Calculated properties

* an adlayer of atomic Br on Al-terminated Al3Ti(110), 1.4 nm² cell: optB88-vdW//rev-vdW-DF2 (remark: not checked against measurements; the surface itself rearranges) mean reaction energy per adsorbate for forming the adlayer from Br2(g), at 7.1 nm⁻² -1.95 eV
* gaseous GaMe(nBu)⁺, singlet, cation of: butyl(methyl)gallium: ωB97X-D3(BJ) Hirshfeld charge of the gallium atom 0.74 e, sum of Hirshfeld atomic charges over the CH3 ligand 0.03 e, Hirshfeld charge on the butyl ligand 0.24 e
* a-Al2O3 with a surface OH coverage of 7.2 per nm², Mo(CO)6 adsorbed on a full inhibitor layer of iodoethane (bound by EtI + H* → C2H5* + HI; 4.5 per nm²), less one molecule per cell,, 1.11 nm² cell: transition-state theory on optB88-vdW//r2SCAN+rVV10 (remark: not checked against measurements; one patch of a glass that a learned potential made; the slab has a lower form; with estimated vibrations) Arrhenius Ea for molecular desorption at 250 °C 0.63 eV, 150 °C rate constant for desorption as the intact molecule, as log10(k/s⁻¹) 8.9, 250 °C rate constant for desorption as the intact molecule, as log10(k/s⁻¹) 10.3, 350 °C rate constant for desorption as the intact molecule, as log10(k/s⁻¹) 11.3
* wurtzite AlN in P63mc, hexagonal, interstitial H (H_i), net spin 0 μB at charge +1 and 1 μB at charge 0, in a metastable form at charge +1: HSE06 (remark: one charge is never the lowest (negative U); the carrier changes its orbital on the way; one vibration describes it poorly; such barriers missed their lab check, and real ones can be far lower) classical barrier for hole capture at charge state 0 (configuration-coordinate diagram) 0.10 eV
* wurtzite GaN with Mg on 4.17% of the cation sites and Hf on 4.17% of the cation sites, stress-free, one quasi-random Ga44Mg2Hf2N48 cell: r2SCAN+rVV10 density 6.233 g/cm^3, effective polar phonon frequency (⊥ c) 552 cm⁻¹, effective polar phonon frequency parallel to c 521 cm⁻¹
* Si0.5Ge0.5(100)-(2×1), with one H on each dimer atom, after replacing 6.5 H per nm² by Cl, 1.23 nm² cell: HSE06//r2SCAN+rVV10 (remark: one random arrangement of the alloy; r2SCAN+rVV10 missed its lab check on level shifts) valence band edge of the top half of the slab, referenced to the vacuum level -6.58 eV, conduction band minimum of the slab's upper half relative to vacuum -4.90 eV
* amorphous In-Ga-Zn oxide (In:Ga:Zn = 2:2:1), O atom (bonded to 1 In and 2 Ga; 2.82 Å from the defect) at interstitial H (charge -1; as a hydroxyl; nearest metals Ga at 2.3 Å, In at 2.6 Å, In at 2.7 Å, Ga at 2.7 Å and In at 2.9 Å): LAK on r2SCAN geometries (remark: such values missed their lab check; a learned potential made the glass; the structure isn't a minimum in HSE06; metals trap two of the electrons, and in HSE06 such forms are almost never as stable as charge +1) electric quadrupole coupling constant C_Q of the O-17 nucleus 4.76 MHz
* NH2 adsorbed on Ru(0001) precovered with 1.9 (EtCp) per nm², 1.59 nm² cell: RPBE//rev-vdW-DF2 (remark: the same calculation in rev-vdW-DF2 missed its lab check on clean surfaces; the clean surface's cell may differ in width) change in E_ads with respect to the pristine surface (positive = less strongly bound) 0.29 eV
* Sr-substituted polar orthorhombic ZrO2 with Sr on 6.25% of cation sites and 3.12% of the O sites vacant to compensate it, (111) film at -2% biaxial strain, one quasi-random Zr30Sr2O62 cell, single domain, axis 1 the long one and 3 along the polarization as counted from fluorite: r2SCAN+rVV10 (remark: functionals disagree widely) electronic (clamped-ion) part of the piezoelectric coefficient e33 0.54 C m⁻², internal-strain contribution to the piezoelectric constant e33 -2.41 C m⁻²
* amorphous-phase InGaZnO4, Ga atom (bonded to 5 O; 3.60 Å from the defect) at an O vacancy holding one H (charge -1; as H on metal; the missing O was bonded to 2 In and 2 Zn; nearest metals Zn at 1.6 Å, Zn at 2.2 Å, In at 2.3 Å, In at 2.6 Å and Zn at 3.1 Å): r2SCAN (remark: not checked against measurements; a learned potential made the glass; it may ionize in a larger cell; metals trap two of the electrons, and in HSE06 such forms are almost never as stable as charge +1; includes a lasting rearrangement of the glass; without the cell's charged background, about 0.2 eV higher per unit of positive charge; with the core hole its sign may differ) Ga 1s binding energy shift in the initial-state approximation, relative to the Ga mean in the pristine film -0.21 eV, initial-state ΔBE(Ga 1s) vs. the same atom without the defect -0.12 eV
* H transfer from adsorbed Cp to the N/Ti-terminated TiN(100) surface to form cyclo[CCHCHCHCH]* and H*: harmonic transition-state theory on RPBE//rev-vdW-DF2 decadic logarithm of the forward rate coefficient in s⁻¹ at 200 °C -10.1, decadic logarithm of the forward rate coefficient in s⁻¹ at 300 °C -6.3, decadic logarithm of the forward rate coefficient in s⁻¹ at 400 °C -3.5, 300 °C reverse rate constant per site at unit coverages, log10(k/s⁻¹) 7.6
* GaAs (F-43m) at a substitutional Si doping level of 8.1×10²⁰ cm⁻³ (As-site dopant fraction x = 3.7%), periodic array of neutral dopants, at the undoped r2SCAN lattice, no spin-orbit coupling: TASK on r2SCAN geometries (remark: the same calculation in HSE06 missed its lab check) theoretical change in Eg on adding as many holes to the undoped host in jellium 0.009 eV, absorption-edge blueshift for the pristine host with as many holes and a uniform compensating background 0.473 eV, optical effective mass of the undoped host with the same number of holes in a jellium background 0.406 m_0, unscreened plasma energy of the undoped host at the same hole concentration with a jellium background 1.66 eV